Simulation summary

## tetragonal Pd5AuAs in No. 123, substitutional platinum on the palladium site (PtPd) (11-fold site), site fraction 1/20
vdW-DF-C09 results
density of states within about 0.4 eV of the Fermi energy: 0.546 states/eV per atom

## tetragonal Cr8Rh in No. 139, neutral vacant chromium site (VCr) (8-fold site), supercell size: 27 atoms
HSE06 results
density of states within about 0.4 eV of the Fermi energy: 0.609 states/eV per atom

## TiRhAl5 in P4/mmm
HSE06 results
density of states within about 0.4 eV of the Fermi energy: 0.286 states/eV per atom

## TiRhAs in Pnma, Zr substituting for Ti, 25% Zr
optB88-vdW results
remark: doubtful: the average over energy may be far from the value at the Fermi level itself, and can even change the other way
density of states within about 0.4 eV of the Fermi energy: 0.461 states/eV per atom